Computed values

r²SCAN run on amorphous SiO2/Ta2O5-doped HfO2 (5.2 mol% SiO2 and 3.6 mol% Ta2O5) (remark: a learned potential made the glass) finished: static relative permittivity ε_r = 18.7
r²SCAN run on amorphous Ta2O5-HfO2-ZrO2 (molar ratio 29.9:57.1:13) (remark: a learned potential made the glass) finished: static relative permittivity ε_r = 20.0
r2SCAN with HSE06's shift run on amorphous La0.68Hf0.32O1.15N0.34 (remark: a learned potential made the glass) finished: theoretical E_g (Tauc) = 3.50 eV, real part of the refractive index at 633 nm = 2.232
r2SCAN+D3 run on amorphous Te76As14Si10 (remark: a learned potential made the glass) finished: formation energy E_f = 0.0802 eV per atom
r²SCAN run on amorphous Ta2O5-TiO2 (molar ratio 52.7:47.3) (remark: a learned potential made the glass) finished: static relative permittivity ε_r = 24.1
r2SCAN with HSE06's shift run on amorphous Si54Mg28B18 oxide (remark: a learned potential made the glass) finished: theoretical E_g (Tauc) = 6.60 eV, real part of the refractive index at 633 nm = 1.532
r²SCAN run on amorphous As50Se38P7Sb5 (remark: a learned potential made the glass) finished: static relative permittivity ε_r = 15.2
r2SCAN with HSE06's shift run on amorphous Ge30S30Se40 (remark: a learned potential made the glass; this method failed a lab check: Tauc gap, between like materials) finished: theoretical E_g (Tauc) = 1.65 eV
r2SCAN+rVV10 run on amorphous SnO2-HfO2 (25 mol% HfO2, balance SnO2) (remark: a learned potential made the glass) finished: mass density (ρ) = 7.189 g cm⁻³, Young's modulus E = 127 GPa, average cation coordination = 6.00, mean bond length ⟨d⟩ = 2.078 Å, ΔE_f = -2.22 eV per atom
r2SCAN+rVV10 run on amorphous Hf0.62La0.22Zr0.16O0.85N0.69 (remark: a learned potential made the glass) finished: mass density (ρ) = 8.349 g cm⁻³, Young's modulus E = 143 GPa, average cation coordination = 5.96, mean bond length ⟨d⟩ = 2.237 Å, ΔE_f = -2.79 eV per atom
HSE run on amorphous Al2O3-SiO2 (molar ratio 38.9:61.1) (remark: a learned potential made the glass) finished: theoretical band gap including tail states = 5.69 eV
r2SCAN+rVV10 run on amorphous Si0.87Al0.08B0.05O0.85N0.72 (remark: a learned potential made the glass) finished: mass density (ρ) = 2.677 g cm⁻³, Young's modulus E = 149 GPa, average cation coordination = 3.93, mean bond length ⟨d⟩ = 1.684 Å, ΔE_f = -1.98 eV per atom
r²SCAN run on amorphous SiO2-B2O3-ZrO2 (molar ratio 50:22:28) (remark: a learned potential made the glass) finished: static relative permittivity ε_r = 6.36
r2SCAN with HSE06's shift run on amorphous ZrO2-TiO2-HfO2 (17 mol% TiO2 and 10 mol% HfO2, balance ZrO2) (remark: a learned potential made the glass) finished: theoretical E_g (Tauc) = 4.42 eV, real part of the refractive index at 633 nm = 2.248
r²SCAN run on amorphous HfO2-Al2O3-TiO2-SiO2 (molar ratio 40.9:13.6:26.1:19.3) (remark: a learned potential made the glass) finished: static relative permittivity ε_r = 15.5
r²SCAN run on amorphous Ge23P7Se39S31 (remark: a learned potential made the glass) finished: static relative permittivity ε_r = 7.10
r2SCAN+rVV10 run on amorphous Sb53Se30As17 (remark: a learned potential made the glass) finished: mass density (ρ) = 5.614 g cm⁻³, Young's modulus E = 26.4 GPa, average CN = 2.82, mean bond length ⟨d⟩ = 2.718 Å, ΔE_f = -0.0172 eV per atom
r²SCAN run on amorphous Si0.91La0.09O0.32N1.09 (remark: a learned potential made the glass) finished: static relative permittivity ε_r = 9.30
r2SCAN+rVV10 run on amorphous Te51Ge27Se22 (remark: a learned potential made the glass) finished: mass density (ρ) = 5.067 g cm⁻³, Young's modulus E = 19.5 GPa, average CN = 2.60, mean bond length ⟨d⟩ = 2.587 Å, ΔE_f = -0.0166 eV per atom
r2SCAN with HSE06's shift run on amorphous Ge52Zr30Hf18 oxide (remark: a learned potential made the glass) finished: theoretical E_g (Tauc) = 5.05 eV, real part of the refractive index at 633 nm = 1.950
r2SCAN with HSE06's shift run on amorphous SiO2-MgO-Al2O3-ZnO (molar ratio 58.4:20.5:8.1:13) (remark: a learned potential made the glass) finished: theoretical E_g (Tauc) = 5.30 eV, real part of the refractive index at 633 nm = 1.591
r²SCAN run on amorphous MgO-doped HfO2 (22 mol% MgO) (remark: a learned potential made the glass) finished: static relative permittivity ε_r = 17.5
r2SCAN+rVV10 run on amorphous Hf0.71Al0.19Zr0.1O1.25N0.44 (remark: a learned potential made the glass) finished: mass density (ρ) = 8.438 g cm⁻³, Young's modulus E = 152 GPa, average cation coordination = 5.84, mean bond length ⟨d⟩ = 2.081 Å, ΔE_f = -3.07 eV per atom
r²SCAN run on amorphous In36Zn28Ga20Sn16 oxide (remark: a learned potential made the glass) finished: static relative permittivity ε_r = 14.3
r2SCAN+rVV10 run on amorphous HfO2-ZrO2-SiO2 (28 mol% ZrO2 and 12 mol% SiO2, balance HfO2) (remark: a learned potential made the glass) finished: mass density (ρ) = 7.627 g cm⁻³, Young's modulus E = 143 GPa, average cation coordination = 6.18, mean bond length ⟨d⟩ = 2.077 Å, ΔE_f = -3.61 eV per atom
r2SCAN with HSE06's shift run on Y24.4Hf16.3O39.8N19.6 glass (remark: a learned potential made the glass) finished: theoretical E_g (Tauc) = 3.57 eV, real part of the refractive index at 633 nm = 2.258
r2SCAN with HSE06's shift run on amorphous Sb60As5Se35 (remark: a learned potential made the glass) finished: real part of the refractive index at 1550 nm = 5.013
r2SCAN+rVV10 run on amorphous Si58Mg37Zr5 oxide (remark: a learned potential made the glass) finished: mass density (ρ) = 2.807 g cm⁻³, Young's modulus E = 88.9 GPa, average cation coordination = 4.41, mean bond length ⟨d⟩ = 1.824 Å, ΔE_f = -3.02 eV per atom
r²SCAN run on amorphous PbO-Nb2O5-HfO2 (molar ratio 57.8:15.6:26.6) (remark: a learned potential made the glass) finished: static relative permittivity ε_r = 20.8
r²SCAN run on amorphous HfO2-Al2O3-ZrO2 (molar ratio 43.1:19.8:37.1) (remark: a learned potential made the glass) finished: static relative permittivity ε_r = 17.8
r²SCAN run on amorphous La2O3-TiO2-ZrO2-HfO2 (molar ratio 32.5:30.5:21.2:15.9) (remark: a learned potential made the glass) finished: static relative permittivity ε_r = 25.6
r2SCAN+D3 run on amorphous Se63Ge37 (remark: a learned potential made the glass) finished: formation energy E_f = -0.185 eV per atom